compound & symmetry & theory & result \\
\hline
AlGeP & Cm & AK13 & computed energy band gap 1.49 eV \\
ordered Ba₀.₅Sr₀.₅ & P6₃/mmc & PET-MAD-S 1.6 (machine-learned potential) & E_form 0.02 eV atom⁻¹ \\